Relaxed structures from a DFT study of the reaction AlH(CH3)2* → Al(CH3)2* + H* on Al/Ni-terminated NiAl(110) precovered with 3.2 CH2CHCH2 per nm²

They can include metastable forms and reference structures, such as a clean host or a free molecule. Learned potentials proposed many of the starting structures, and made any amorphous part.

A slab (Al32C9H15Ni32), relaxed in rev-vdW-DF2 with the first 32 atoms held:
88
Lattice="9.9787 0 0 -3.3262 9.408 0 0 0 22.5" pbc="T T F"
Ni 0 0 6
Al 2.495 0 6
Ni 4.989 0 6
Al 7.484 0 6
Al -0.832 2.352 6
Ni 1.663 2.352 6
Al 4.158 2.352 6
Ni 6.652 2.352 6
Ni -1.663 4.704 6
Al 0.832 4.704 6
Ni 3.326 4.704 6
Al 5.821 4.704 6
Al -2.495 7.056 6
Ni 0 7.056 6
Al 2.495 7.056 6
Ni 4.989 7.056 6
Al 0.832 1.176 8.037
Ni 3.326 1.176 8.037
Al 5.821 1.176 8.037
Ni 8.316 1.176 8.037
Ni 0 3.528 8.037
Al 2.495 3.528 8.037
Ni 4.989 3.528 8.037
Al 7.484 3.528 8.037
Al -0.832 5.88 8.037
Ni 1.663 5.88 8.037
Al 4.158 5.88 8.037
Ni 6.653 5.88 8.037
Ni -1.663 8.232 8.037
Al 0.832 8.232 8.037
Ni 3.326 8.232 8.037
Al 5.821 8.232 8.037
Ni 9.961 0.012 9.986
Ni 6.649 2.34 10.036
Al -0.797 2.389 10.05
Al 5.846 4.739 10.042
Ni -0.006 7.037 9.984
Al -0.85 9.39 9.992
Ni 4.999 0.009 10.133
Al 4.167 2.345 10.104
Ni 1.669 2.385 10.129
Ni -1.66 4.715 10.074
Al 0.821 4.671 10.1
Ni 3.334 4.658 10.083
Al 7.467 7.047 10.062
Al 2.504 7.087 10.053
Ni 4.998 7.071 10.071
Al 4.114 9.386 10.081
Ni 3.221 1.046 11.9
Ni 8.313 1.216 11.881
Ni 1.669 5.909 11.915
Al 7.493 3.49 12.02
Ni 5.102 3.631 12.01
Al 4.111 5.901 12.004
Ni -1.679 8.254 11.957
Al 0.783 1.146 12.09
Al -0.827 5.924 12.083
Al 0.777 8.176 12.087
Al 5.814 8.325 12.062
Al 5.751 1.239 12.23
Al 2.575 3.5 12.243
Ni 6.621 6.023 12.194
Ni 3.357 8.177 12.238
Ni -0.077 3.567 12.257
C 5.766 3.808 13.936
C 5.712 5.268 14.043
C 5.659 0.746 14.24
C 6.825 6.118 14.24
C 4.033 8.303 14.243
C 2.69 8.73 14.24
C 0.806 3.086 14.28
C 2.23 3.428 14.289
H 6.728 3.403 14.302
C -0.246 4.015 14.318
H 4.714 5.662 14.279
H 0.548 2.036 14.47
H 4.961 3.287 14.466
H 1.927 7.993 14.517
H 4.792 9.065 14.454
H 4.643 0.941 14.611
H 0 5.046 14.593
H 7.76 5.678 14.592
H 6.657 7.131 14.613
H 2.859 2.651 14.743
H -1.217 3.665 14.676
H 2.439 4.417 14.721
H 4.254 7.326 14.671
H 6.393 1.354 14.788
